{"compound": "wurtzite GaN", "space_group": "P63mc", "system": "interstitial B, charge +3, no free-carrier scattering, 1e20 defects/cm³, averaged over directions", "method": "PBEsol (partly with r2SCAN force constants) + T-matrix and Boltzmann transport", "remark": "the same calculation in r2SCAN missed its lab check on dopants that give free carriers; the defect's scattering is probably a little low; from a small supercell, whose images affect the defect strongly; rough, as an atom is too loosely held to be harmonic; the force constants are rough", "κ_L (300 K, massless defect, IFC perturbation only) [W/m-K]": 45.2}
{"compound": "C", "space_group": "Fd-3m", "system": "interstitial O, neutral, 1e20 defects/cm³", "method": "PBEsol (partly with r2SCAN force constants) + T-matrix and Boltzmann transport", "remark": "the same calculation in r2SCAN missed its lab check; from a small supercell, whose images affect the defect strongly", "κ_L (300 K, massless defect, IFC perturbation only) [W/m-K]": 985}
{"compound": "3C-SiC", "space_group": "F-43m", "system": "Zn on Si's site, neutral, 2 unpaired electrons, 1e20 defects/cm³", "method": "r2SCAN + T-matrix and Boltzmann transport", "remark": "this method missed its lab check; leaves out scattering by the defect's spin or reorientation; may not be converged in the phonon mesh; rough, as its spin state depends on the k-points", "phonon thermal conductivity k_ph at 300 K for a Casimir length of 20 nm [W/m-K]": 29.0, "phonon thermal conductivity k_ph at 300 K for a Casimir length of 100 nm [W/m-K]": 59.9, "phonon thermal conductivity k_ph at 300 K for a Casimir length of 1000 nm [W/m-K]": 91.5}
{"compound": "InAs (indium arsenide)", "system": "As-site Ge, defect charge -1, concentration 1e20 cm⁻³, carrier-phonon scattering not included", "method": "r2SCAN + T-matrix and Boltzmann transport", "remark": "this method missed its lab check on dopants that give free carriers; the change in the bonds probably reaches beyond the atoms calculated; the host's gap nearly or wholly closes in this functional", "κ_lat at 300 K with the defects modeled as pure mass disorder [W/m-K]": 24.2}